First-principles data

[MS2] TaCu2Ga3 (P4/mmm) (remark: doubtful: it includes the strain energy of another functional's geometry): formation energy per atom = -0.08 eV per atom